Formula  Space group  System  Theory  Remark  Surface energy [J/m2]
Ca3TbAlTi3O12  Ia-3, cubic  (211) surface plane  r²SCAN  may be polar  1.5
Ti7Mn8Sn5  I4/m, tetragonal  (211) surface plane  r²SCAN  -  1.5
B2 CoAl  Pm-3m  (110) surface  r²SCAN  -  2.4
ZrNb3Cr2Mn6  Cm, monoclinic  (11-1) surface plane  r²SCAN  -  2.3
Mg2MnNi2Ga  C2, monoclinic  (20-3) surface plane  r²SCAN  -  1.5
zinc orthosilicate  P4_122, tetragonal  (001) surface plane  r²SCAN  -  1.1
Fe3CrO6  Ia-3, cubic  (111) surface plane  r2SCAN+U  -  1.1
Pr5GdO8  P3m1, trigonal  (01-13) surface plane  r²SCAN  may be polar  0.8
KCuHfS3  Cmcm, orthorhombic  (001) surface plane  r²SCAN  -  0.5
InAl3N4  Cm  (010) surface  r²SCAN  -  2.0
VPdAu  Imm2, orthorhombic  (101) surface plane  DFT-LDA  -  2.3
FeBe3H4  P-43m, cubic  (321) surface plane, non-spin-polarized  GGA-PBEsol  perhaps lowered by a distortion  0.9